Simulation summary

Crystal, Space group, Case, Functional, Result
hexagonal LaAuGe, P-6m2, -, r²SCAN, nearest neighbours (Au–Ge) 2.56 Å; nearest neighbours (La–Au) 3.33 Å
Au3Bi4, C2/m, -, r2SCAN+rVV10, width of hyperbolic range 0.00 eV; mean interband ε2 from 800 to 2500 nm 66
MgPd2Ga8, C2/m, -, r²SCAN, mean Bader basin volume (Mg) 7.2 Å³; mean Bader basin volume (Pd) 21.5 Å³; mean Bader basin volume (Ga) 18.8 Å³
orthorhombic MgAu2Ga3, Immm, -, r²SCAN, states at the Fermi level 0.26 per eV per atom
monoclinic Ca5As4P4, C2/m, -, r²SCAN, bulk over shear modulus 1.37; longitudinal sound speed 5.51 km/s; transverse sound speed 3.35 km/s; mean sound speed 3.70 km/s; Debye temperature 383 K; minimum lattice thermal conductivity 0.82 W/(m K)
rhombohedral Ba2AuAl6Si4, R-3m, -, r²SCAN, states at the Fermi level per eV per atom of its element (Ba 5d) 0.16; states at the Fermi level per eV per atom of its element (Au 5d) 0.031; states at the Fermi level per eV per atom of its element (Al 3p) 0.11; states at the Fermi level per eV per atom of its element (Si 3p) 0.20
monoclinic Rb2NaSbCl6, P21/c, -, r2SCAN+rVV10, "band centre from the valence band top (filled shells, Cl 3p) -2.15 eV"
Cs2(NH3)H2, Cm, -, r2SCAN + spin-orbit coupling, valence spin splitting 0.00 meV; valence spin splitting coefficient α 0.05 eV Å; conduction spin splitting 11 meV
monoclinic Ba4Bi5As2, P2/m, -, r2SCAN+rVV10, mean Bader basin volume (Ba) 29.2 Å³; mean Bader basin volume (Bi) 41.7 Å³; mean Bader basin volume (As) 31.1 Å³
rhombohedral Sc4Co2RuSn, R-3m, 119Sn Mössbauer parameters, r²SCAN, isomer shift against CaSnO3 or SnO2 (Sn) 1.76 mm/s; quadrupole splitting (Sn) 0.34 mm/s; field gradient Vzz (Sn) -4.09 ×10²¹ V/m²; field gradient's asymmetry (Sn) 0.00
orthorhombic Zr3RuN, Cmcm, -, r²SCAN, reflectance (450 nm) 50 %; reflectance (550 nm) 50 %; reflectance (633 nm) 54 %; reflectance (650 nm) 54 %
cubic Sr4Mg6F19, I23, -, r²SCAN, colour CIELAB (L*) 5; colour CIELAB (a*) 6; colour CIELAB (b*) -4; colour CIELAB (C*) 7